Q: What does scalar-relativistic r2SCAN give for the Ar + Mn system (two neutral atoms in free space) (lowest electronic state found, relative to the separate atoms) (remark: not checked against measurements)?
A: The interatomic potential energy U(r) at r = 1.1 Å is 48.72 eV, the interatomic potential energy U(r) at r = 1.2 Å is 33.17 eV, the interatomic potential energy U(r) at r = 1.3 Å is 22.80 eV, the interatomic potential energy U(r) at r = 1.4 Å is 15.80 eV, the interatomic potential energy U(r) at r = 1.5 Å is 11.10 eV and the interatomic potential energy U(r) at r = 1.6 Å is 7.606 eV.